Computed values

[PET-OMat-S (machine-learned potential)] CdGa2Te2Se2 (C2, #5): E_f = -0.49 eV/atom
[DFT-PBEsol] Ag2CdSiS4 (Pmn21, #31): E_f = -0.48 eV/atom